Simulation summary

According to DFT-r2SCAN, Y$_{2}$BiO$_{2}$ [I4/mmm] has a mass per unit volume of 6.89 g/cc, an energy relative to competing phases of -62 meV per atom, an energy of cohesion of 6.18 eV/atom and a N(E$_{F}$) of 0.12 per eV per atom.
According to r2SCAN+D4, BiSe [R$\bar{3}$m] has a mass per unit volume of 7.98 g/cc, an energy relative to competing phases of 62 meV per atom and a N(E$_{F}$) of 0.30 per eV per atom. Experiment gives BiSe (hexagonal, P-3m1) a density of 8.4 g/cm³.
According to DFT-r2SCAN, In$_{2}$WO$_{6}$(010) surface [P2$_{1}$2$_{1}$2$_{1}$] has an IP of 6.65 eV.
At the DFT-r2SCAN level, ScRu$_{3}$Al$_{2}$(010) surface [Cmmm] (remark: on (010), next to Ru and Sc) shows an activation barrier E$_{a}$ for N$_{2}$(ads) dissociation calculated with the r2SCAN functional of 1.25 eV and an energy of the N$_{2}$ dissociation transition state with the r2SCAN functional of -0.28 eV.
According to DFT-HSE06, Cs3InS3 [C2/m] has a calculated smallest direct band-gap energy E$_{g}$,dir of 3.49 eV.
According to DFT-r2SCAN, NaLi$_{3}$GeO$_{4}$ [I4$_{1}$/a] has a net magnetic moment μ of 0.00 μB per atom.
At the DFT-r2SCAN level, CsTi$_{9}$N$_{12}$ [C2/m] shows an atomic volume of 13.2 Å^3/atom.
According to DFT (LDA), LaCo4B [P6/mmm] (compare: mixture) has a V$_{LDA}$ of 12.01 Å^3/atom, an E$_{form}$ calculated within the LDA of -0.244 eV/atom and a highest LDA on-site magnetic moment of 1.37 μB.
According to DFT-r2SCAN, Ca$_{2}$ZnHfO$_{5}$ [Pnma] has a rigidity modulus of 59 GPa and a modulus of elasticity in tension of 154 GPa.
According to DFT-HSE06, NdAgCl$_{4}$ [P$\bar{1}$] (remark: 4f levels left out) has a calculated smallest direct band-gap energy E$_{g}$,dir of 4.86 eV.
According to DFT-r2SCAN, Pr$_{2}$NiSn$_{6}$(151) surface [Cmmm] (nonmagnetic calculation) has a surface energy γ of 0.85 J m-2.
At the r2SCAN+rVV10 level, MnSn$_{3}$O$_{8}$ [Pmmm] shows an E$_{form}$ of -1.94 eV/atom.